Computed values

Crystal  Symmetry  Case  Functional  Result
monoclinic Li$_{4}$Sr$_{3}$Ti$_{2}$N$_{6}$  C2/m, no. 12  -  an independent-particle absorption spectrum (r²SCAN, shifted to HSE06's gap)  birefringence at 589 nm 0.161; n at 589 nm 2.42; computed energy of the absorption threshold above the fundamental gap 0.24 eV
Na2CaTeBr2  I4/mmm  -  an independent-particle absorption spectrum (r²SCAN+rVV10, shifted to HSE06's gap)  birefringence at 589 nm 0.142; n at 589 nm 2.04; computed energy of the absorption threshold above the fundamental gap 0.01 eV
tetragonal Ba$_{2}$SrSn$_{2}$O$_{7}$  I4/mmm, no. 139  -  an independent-particle absorption spectrum (r²SCAN, shifted to HSE06's gap)  birefringence at 589 nm 0.023; n at 589 nm 1.97; computed energy of the absorption threshold above the fundamental gap 0.48 eV
monoclinic antimony sulfide iodide  C2/m, no. 12  gap: own, wavelength: 589, thickness: 500  r²SCAN+D4  birefringence at 589 nm 1.773
BeSn4O2(BO3)2  P-4  -  an independent-particle absorption spectrum (r²SCAN, shifted to HSE06's gap)  birefringence at 589 nm 0.442; n at 589 nm 2.46; computed energy of the absorption threshold above the fundamental gap 0.01 eV
tetragonal Ba$_{3}$MgTe$_{2}$F$_{4}$  I$\bar{4}$m2, no. 119  -  an independent-particle absorption spectrum (r²SCAN, shifted to HSE06's gap)  birefringence at 589 nm 0.067; n at 589 nm 2.11; computed energy of the absorption threshold above the fundamental gap 0.74 eV
orthorhombic Li$_{3}$AgTe$_{4}$  Pnma, no. 62  -  an independent-particle absorption spectrum (r²SCAN+rVV10, shifted to HSE06's gap)  birefringence at 589 nm 1.650; n at 589 nm 3.93; computed energy of the absorption threshold above the fundamental gap 0.21 eV
tetragonal rubidium tetrachloroplatinate(II)  P4/mmm, no. 123  -  an independent-particle absorption spectrum (r²SCAN+rVV10, shifted to HSE06's gap)  birefringence at 589 nm 0.153; n at 589 nm 1.74; computed energy of the absorption threshold above the fundamental gap 1.85 eV
triclinic TiBr$_{2}$Cl$_{4}$  P1, no. 1  -  an independent-particle absorption spectrum (r²SCAN+rVV10, shifted to HSE06's gap)  birefringence at 589 nm 1.477; n at 589 nm 2.44; computed energy of the absorption threshold above the fundamental gap 0.00 eV
MgAl2Te4  R-3m  -  an independent-particle absorption spectrum (r²SCAN+rVV10, shifted to HSE06's gap)  birefringence at 589 nm 0.244; n at 589 nm 2.90; computed energy of the absorption threshold above the fundamental gap 0.39 eV
trigonal Rb$_{4}$(TeO$_{3}$)Te  P3m1, no. 156  -  an independent-particle absorption spectrum (r²SCAN, shifted to HSE06's gap)  birefringence at 589 nm 0.081; n at 589 nm 1.99; computed energy of the absorption threshold above the fundamental gap 0.04 eV
orthorhombic PtBr$_{2}$F$_{2}$  Cmmm, no. 65  -  an independent-particle absorption spectrum (r²SCAN+rVV10, shifted to HSE06's gap)  birefringence at 589 nm 1.029; n at 589 nm 2.64; computed energy of the absorption threshold above the fundamental gap 0.81 eV
orthorhombic Mo$_{3}$Se$_{2}$S$_{4}$  Cmcm, no. 63  -  an independent-particle absorption spectrum (r²SCAN+rVV10, shifted to HSE06's gap)  birefringence at 589 nm 1.810; n at 589 nm 4.49; computed energy of the absorption threshold above the fundamental gap 0.70 eV
monoclinic LiNbMoO$_{6}$  Pc, no. 7  -  an independent-particle absorption spectrum (r²SCAN, shifted to HSE06's gap)  birefringence at 589 nm 0.144; n at 589 nm 2.36; computed energy of the absorption threshold above the fundamental gap 0.65 eV
monoclinic NaBaCuO$_{3}$  P2/m, no. 10  -  an independent-particle absorption spectrum (r²SCAN+rVV10, shifted to HSE06's gap)  birefringence at 589 nm 0.706; n at 589 nm 2.23; computed energy of the absorption threshold above the fundamental gap 0.07 eV
monoclinic Hg$_{3}$TiTcO$_{3}$F$_{7}$  Pc, no. 7  -  an independent-particle absorption spectrum (r²SCAN, shifted to HSE06's gap)  birefringence at 589 nm 1.412; n at 589 nm 2.75; computed energy of the absorption threshold above the fundamental gap 0.06 eV
trigonal CdTc$_{2}$O$_{7}$S  P3m1, no. 156  -  an independent-particle absorption spectrum (r²SCAN, shifted to HSE06's gap)  birefringence at 589 nm 0.405; n at 589 nm 2.21; computed energy of the absorption threshold above the fundamental gap 0.06 eV
trigonal K$_{2}$Al$_{2}$Sb$_{2}$O$_{7}$  P$\bar{3}$m1, no. 164  -  an independent-particle absorption spectrum (r²SCAN, shifted to HSE06's gap)  birefringence at 589 nm 0.074; n at 589 nm 1.80; computed energy of the absorption threshold above the fundamental gap 0.25 eV
rhombohedral LiMoAsO$_{6}$  R3, no. 146  -  an independent-particle absorption spectrum (r²SCAN, shifted to HSE06's gap)  birefringence at 589 nm 0.003; n at 589 nm 2.57; computed energy of the absorption threshold above the fundamental gap 0.53 eV
hexagonal Na$_{3}$Nb$_{3}$O$_{6}$(BO$_{3}$)$_{2}$  P$\bar{6}$2m, no. 189  -  an independent-particle absorption spectrum (r²SCAN, shifted to HSE06's gap)  birefringence at 589 nm 0.081; n at 589 nm 2.05; computed energy of the absorption threshold above the fundamental gap 0.78 eV
orthorhombic BC$_{2}$N  Amm2, no. 38  -  an independent-particle absorption spectrum (r²SCAN+rVV10, shifted to HSE06's gap)  birefringence at 589 nm 3.267; computed energy of the absorption threshold above the fundamental gap 0.27 eV
hexagonal Rb$_{2}$Zn$_{2}$AsP  P$\bar{6}$m2, no. 187  -  an independent-particle absorption spectrum (r²SCAN+rVV10, shifted to HSE06's gap)  birefringence at 589 nm 1.076; n at 589 nm 3.10; computed energy of the absorption threshold above the fundamental gap 0.13 eV
Cs2Ag3I7  Pm  -  an independent-particle absorption spectrum (r²SCAN+rVV10, shifted to HSE06's gap)  birefringence at 589 nm 2.964; n at 589 nm 3.30; computed energy of the absorption threshold above the fundamental gap 0.30 eV
rhombohedral cadmium phosphorus triselenide  R$\bar{3}$, no. 148  -  an independent-particle absorption spectrum (r²SCAN+rVV10, shifted to HSE06's gap)  birefringence at 589 nm 0.414; n at 589 nm 2.94; computed energy of the absorption threshold above the fundamental gap 0.62 eV